Computed values

SrSnV2WO11 [Pc] by r2SCAN meta-GGA -> energy of formation -2.5 eV per atom
Cs2HgSiTe4 [I-42m, No. 121] by r²SCAN+rVV10 -> energy of formation -0.7 eV per atom
LaAuTe [Pnma, No. 62] by DFT (PBEsol) -> energy of formation -1.1 eV per atom
Sb6Te13 [P-3m1] by r²SCAN+rVV10 -> energy of formation -0.1 eV per atom
BaZrTe3 [P6_3/mmc, No. 194] by r²SCAN+rVV10 -> energy of formation -1.4 eV per atom
Mg2TaN3 [C2/c, No. 15] by HSEsol -> energy of formation -1.3 eV per atom
PbSnTe2 [R3m, No. 160] by r2SCAN meta-GGA -> energy of formation -0.4 eV per atom
LaCoS [F-43m] by r2SCAN meta-GGA -> energy of formation -0.7 eV per atom
WRe8C [Pmn2_1, No. 31] by r2SCAN meta-GGA -> energy of formation 0.0 eV per atom
CsCdTe2 [P2_1/c, No. 14] by r²SCAN+rVV10 -> energy of formation -0.7 eV per atom
Sc2PtZn [Fm-3m, No. 225] by r2SCAN meta-GGA -> energy of formation -0.9 eV per atom
La5Sn3O [I4/mcm, No. 140] by r²SCAN+rVV10 -> energy of formation -1.5 eV per atom